Formula; Symmetry; Case; Functional; Remark; Result
amorphous InZnO_x (In/Zn = 1/5); -; "Zn atom (bonded to 4 O; 3.61 Å from the defect) at interstitial H (charge -1; as a hydroxyl; nearest metals Zn at 2.5 Å, Zn at 2.6 Å, Zn at 2.6 Å, Zn at 2.7 Å and In at 2.7 Å)"; LAK on r²SCAN geometries; "such values missed their lab check; a learned potential made the glass; it may ionize in a larger cell; metals trap two of the electrons, and in HSE06 such forms are almost never as stable as charge +1; includes a lasting rearrangement of the glass"; electric quadrupole interaction constant C_Q(⁶⁷Zn) 17.3 MHz
α-Al2O3; R-3c; Au_i, charge 0, spin 1/2, about C1 symmetry, nucleus: Al with 5 O at 1.77 to 2.10 Å, 2.41 Å from the atom with the most spin; DD-PBE0 on HSE06 geometries; "this charge is never the stable one; the isotropic part lacks core polarization"; "isotropic ²⁷Al HFCC 90.8 MHz; axial part b of the aluminum-27 hyperfine interaction (A∥ = A_iso + 2b) 5.61 MHz"
zinc-blende AlP; F-43m; B on P's site, neutral, 2 unpaired electrons; DFT (r2SCAN); rough, as its electronic state depends on the k-points; off-centre shift of boron relative to the lattice site 0.03 angstrom
a bilayer of GaSe-type GaInSe2 (Se-Ga-In-Se from the bottom) on ZrSe2 sliding from AbC AbbA to AbC BccB stacking; -; sites lettered from the bottom, anions in capitals, strained to a common lattice; DFT (LDA); not checked against measurements; "lattice constant 3.766 angstrom; change in the vacuum-to-vacuum electric potential difference, top minus bottom -41.1 mV; switchable P_2D (half the absolute change in vertical dipole per area) 0.182 pC/m; sliding barrier out of AbC AbbA stacking 36.85 meV per unit cell; area-normalised sliding barrier out of AbC AbbA stacking 3.000 meV/Å^2; per-cell sliding energy barrier out of AbC BccB stacking 4.36 meV per unit cell"